{"compound": "Mo(110), with half a layer of O in threefold hollows (2×1) versus methylated amorphous SiO2 (a model of SiOCH), with 2.8 Si-CH3 and 1.4 OH per nm²", "system": "initial uptake of tricarbonyl(2,3-dimethylbutadiene)ruthenium with no inhibitor, p_precursor = 10 Pa", "method": "transition-state theory on optB88-vdW//r2SCAN+rVV10 (no better than guessing on published processes)", "remark": "r2SCAN+rVV10 missed its lab check on sticking probabilities; first steps on ideal surfaces, not a film's selectivity; one patch of a glass that a learned potential made; the limits are for a further step that takes 1 s or no time; the slab may have a lower form; this approach missed its lab check on selectivity; uptake on O-covered Mo may be too high; uptake on SiOCH may be too low", "lower limit of the decadic logarithm of the O-covered Mo/SiOCH uptake rate ratio at 350 °C": 3.6}